At the r2SCAN ΔSCF on r2SCAN+rVV10 geometries level, a surface Ni atom (bonded to 4 Si, and to Cl of the adsorbate; 0.1 Å above the adsorbate-free surface's top heavy atom; one of 2 alike) beside intact adsorbed MoCl5 on clean (010)-oriented NiSi surface (Pnma convention, b shorter than a and c) (coverage 0.89 per nm²) (remark: its lab check passed, but had no case like this; the thin slab distorts; the surface is metastable, as it has a lower form; partly dissociated, with a bond stretched by over 18%; at best metastable, as a reacted form is lower) shows a Ni 2p3/2 CLS relative to the substrate component of -0.89 eV, a ΔBE_initial(Ni 2p3/2) vs. substrate peak of -0.82 eV and a final-state (screening) contribution to the Ni 2p3/2 binding energy shift from the substrate line of -0.07 eV.